{"compound": "ZrTiCu intermetallic", "space_group": "P4/nmm", "system": "substitutional vanadium on the Ti site, 1/8 substitution", "method": "r²SCAN+rVV10+SOC", "remark": "doubtful: it includes the strain energy of another functional's geometry", "substitution energy [eV]": 0.6}
{"compound": "2H-CuO2Sc", "space_group": "P63/mmc", "system": "substitutional Ta on the Sc site, 1/8 substitution", "method": "HSE06", "remark": "doubtful: it includes the strain energy of another functional's geometry", "substitution energy [eV]": 4.5}
{"compound": "cubic O3SrTi", "space_group": "Pm-3m", "system": "substitutional Br on the O site, 1/24 substitution", "method": "r²SCAN+rVV10", "substitution energy [eV]": 6.1}
{"compound": "SrCu2O3 (strontium copper oxide)", "space_group": "Pmmn", "system": "substitutional H on the O site (6-fold site), 1/24 substitution", "method": "PBEsol", "substitution energy [eV]": 2.5}
{"compound": "Mo3S3Se2Te", "space_group": "P3m1", "system": "As substituting for Te, 1 in 4", "method": "r²SCAN+D3(BJ)-ATM", "substitution energy [eV]": 0.2}
{"compound": "double perovskite La2O6PtZn", "system": "substitutional S on the O site (site 3 of 3), 1/24 substitution", "method": "MACE-MPA-0 (machine-learned potential)", "substitution energy [eV]": 2.9}
{"compound": "Sr2LaTaO6 (strontium lanthanum tantalum oxide)", "space_group": "P21/c", "system": "substitutional Ca on the La site, 1/4 substitution", "method": "r2SCAN", "substitution energy [eV]": 3.2}
{"compound": "monoclinic Ba2BiO6Ta", "system": "substitutional Cs on the Ba site, 1/6 substitution", "method": "r2SCAN", "substitution energy [eV]": 3.8}
{"compound": "TiZrCN", "space_group": "R3m", "system": "Se substituting for N, 1 in 7", "method": "r2SCAN", "substitution energy [eV]": 3.6}
{"compound": "AlAs2In2Sb", "space_group": "I-4m2", "system": "substitutional Si on the As site, 1/10 substitution", "method": "HSE06", "remark": "doubtful", "substitution energy [eV]": 2.0}
{"compound": "Hf3Zr3FeBi2 intermetallic", "space_group": "P31m", "system": "substitutional Sc on the Zr site, 1/9 substitution", "method": "r2SCAN", "substitution energy [eV]": -0.4}
{"compound": "Li2CaGe (lithium calcium germanide)", "space_group": "Fm-3m", "system": "substitutional Cd on the Li site, 1/32 substitution", "method": "r²SCAN+SOC", "remark": "doubtful: it includes the strain energy of another functional's geometry", "substitution energy [eV]": 1.2}